formula & system & functional & remark & result \\
\hline
methylated amorphous SiO2 (a model of SiOCH), with 2.8 Si-CH3 and 1.4 OH per nm² & reaction O-[C3H9Si]* + MoO2Cl2 → O-MoOCl2(O[C3H9Si])* at a full inhibitor layer of (dimethylamino)trimethylsilane (bound by SiMe3(NMe2) + H* → SiC3H9* + C2H7N; 0.7 per nm²), 1.45 nm² cell & optB88-vdW//r²SCAN+rVV10 & not checked against measurements; one patch of a glass that a learned potential made; the slab may have a lower form & apparent activation energy relative to the separated reactants 0.87 eV; activation barrier from the adsorbed state 1.50 eV; adsorbed-product state energy with respect to the isolated reactants -0.70 eV \\
Ru (0001), bare & reaction [C2H2N3]H* + Hf(NMe2)4 → [C2H2N3]Hf(NMe2)3* + HNMe2 (Hf(NMe2)4 = tetrakis(dimethylamido)hafnium) at a full inhibitor layer of 1,2,4-triazole (bound by triazole → C2H3N3*; 3.8 per nm²), 1.57 nm² cell & rev-vdW-DF2//r²SCAN+rVV10 & not checked against measurements & apparent activation energy relative to the separated reactants 0.43 eV; activation barrier from the adsorbed state 1.19 eV; adsorbed-product state energy with respect to the isolated reactants 0.26 eV; reaction energy from the separated reactants to the separated products -0.16 eV \\
amorphous Al$_{2}$O$_{3}$ with 7.2 OH per 100 Å² of surface & reaction O-H* + MoCl5 → O-MoCl4* + HCl at a full inhibitor layer of dichlorodimethylsilane (bound by SiMe2Cl2 + H* → SiC2H6Cl* + HCl; 3.6 per nm²), less one molecule per cell,, 1.11 nm² cell & rev-vdW-DF2//r²SCAN+rVV10 & not checked against measurements; one patch of a glass that a learned potential made; the slab has a lower form & apparent activation energy relative to the separated reactants 0.73 eV; activation barrier from the adsorbed state 1.29 eV; change in transition-state energy on inhibition, inhibited minus uninhibited, most favourable site on each surface 1.74 eV; adsorbed-product state energy with respect to the isolated reactants 0.21 eV; reaction energy from the separated reactants to the separated products -0.18 eV \\
W (110), bare & reaction W(CO)6 → W(CO)5* + CO*, 1.13 nm² cell & r²SCAN+rVV10 & this method missed its lab check on barriers; a lower path may exist; other bonds change too & apparent activation energy relative to the separated reactants -5.43 eV \\
a-Si$_{3}$N$_{4}$ with an areal density of 4.3 per nm² for NH$_{2}$ and 4.3 per nm² for NH & reaction [CHO2]* + Mo(CO)6 → [CHO2]Mo(CO)5* + CO at a full inhibitor layer of HCOOH (bound by HCOOH + NH2* → CHO2* + NH3; 4.3 per nm²), 1.16 nm² cell & HSE06-D3(BJ)//r²SCAN+rVV10 & not checked against measurements; an unconfirmed saddle; its edge-sharing tetrahedra may be unusually reactive; one patch of a glass that a learned potential made; the slab has a lower form & apparent activation energy relative to the separated reactants 0.83 eV; activation barrier from the adsorbed state 1.46 eV \\